Simulation summary

revTPSS gives ordered Al0.5In0.5Sb (No. 115) (remark: doubtful: it includes the strain energy of another functional's geometry) a mixing energy relative to InSb and AlSb in the F-43m structure of 7.871 meV per atom.
DFT-r2SCAN predicts that ordered Al0.75In0.25Sb (No. 215) has a mixing energy relative to InSb and AlSb in the F-43m structure of 6.962 meV per atom.